DFT results

monoclinic C2H3InClN in P2_1/m, No. 11, at 0.5 GPa | r2SCAN0 | calculated bandgap energy 2.00 eV
CClSb in I4mm | MACE-MPA-0+D3(BJ) (machine-learned potential) | single-crystal elastic constant C11 24.09 GPa | single-crystal elastic constant C12 3.72 GPa | single-crystal elastic constant C13 2.83 GPa | single-crystal elastic constant C33 28.46 GPa | single-crystal elastic constant C44 -2.98 GPa
monoclinic In6AlAsP2Sb4 in Cm, No. 8 | SOGGA | enthalpy of formation -0.06 eV/atom
tetragonal TiCu2Ga5 in I4/mmm, No. 139 | PET-OMat-S (machine-learned potential) | min. optical phonon freq. at Γ (imag. as negative) 77.82 cm⁻¹
rhombohedral Ti2Mo3 in R-3m, No. 166 | HSE03 | volume 15.6 Å3/atom
monoclinic C2I4O2Pt2 in C2/c, No. 15, -1.6% biaxial strain in the (010) plane | rev-vdW-DF2 | calculated bandgap energy 1.54 eV
tetragonal Zr3VCN3 in P4/mmm, No. 123, on the lattice of Zr3HfCN3 | LDA | density of electronic states g(E) within roughly 0.2 eV on either side of the Fermi level 0.569 states/eV per atom | spin polarization near EF 33.68 % | maximum atom-resolved spin moment 0.974 μB
In4B2P3As3 in P3m1 | optB88-vdW (remark: doubtful: it includes the strain energy of another functional's geometry) | enthalpy of formation 0.12 eV/atom
triclinic C10H10AgN2S8 in P-1, No. 2 | r²SCAN (remark: doubtful: it includes the strain energy of another functional's geometry) | enthalpy of formation 0.01 eV/atom
monoclinic C24H14N2O2Te2 in P2_1/c, No. 14 | r2SCAN+D3(BJ) (remark: doubtful) | harmonic mean of the directional hole effective masses 3.827 m0
tetragonal URuSb2 in P4/nmm, No. 129 | HSE06 | calculated bandgap energy 0.00 eV
K4Li2AlGaP4 in I222, -0.75% biaxial strain in the (001) plane | MACE-MPA-0+D3(BJ) (machine-learned potential) | strain-induced change in total energy 0.596 meV/atom | mean in-plane normal stress in the tension-positive convention -0.584 GPa